Zr4Rh4Sb3As (P-43m) / DFT-PBEsol (remark: doubtful) / effective mass of electrons 2.20 m_0
Ga2Cd (I4/mmm) / DFT-PBEsol / bulk elastic modulus 58 GPa
LuNa3Cl6 (R-3) / WC (remark: without LO-TO splitting) / highest optical phonon frequency at Γ 274 cm⁻¹
Al3Zr2Hf2 (P6/mmm) / DFT-PBEsol / ΔEf -0.42 eV/atom
SnGe3C6 (I-4m2) / DFT-PBEsol / density of states within about 0.2 eV of the Fermi energy 0.087 states/eV per atom
Ni3Co2W2 (Cmmm), spins parallel / DFT-PBEsol / density of states within about 0.4 eV of the Fermi energy 1.117 states/eV per atom / spin polarization near EF -17.22 % / highest spin magnetic moment among all atomic sites 1.389 μB
BeCd6Te7 (R3) / PET-OMAD-S+D3(BJ) (machine-learned potential) / elastic stiffness constant C44 12.78 GPa / isotropic Poisson ratio (VRH) 0.358 / speed of sound (longitudinal, polycrystalline) 3.324 km/s / polycrystalline shear wave velocity 1.564 km/s / θD from elastic constants 167.0 K
Ir2TiWO8 (Cmm2) / DFT-r2SCAN / ΔEf -1.88 eV/atom
Zn2BaAs2 (P-3m1), +2% biaxial strain in the (0001) plane, other dimensions held / DFT-r2SCAN / median ħω of optical transitions 3.430 eV / energy relative to the unstrained structure 7.799 meV atom⁻¹ / ⟨σ∥⟩ (tension positive) 2.467 GPa
Ru5Co3Ni2 (Amm2), Amm2 order with 60% unlike pairs / MACE-MPA-0 (machine-learned potential) / volume per atom 12.6 A^3/atom
Al4Ga3PdCa2 (P-4m2) / optB88-vdW / density of states within about 0.2 eV of the Fermi energy 0.329 states/eV per atom
GaZnF5 (Immm), +3% uniaxial strain along [100] / DFT-r2SCAN / effective mass of electrons 0.45 m_0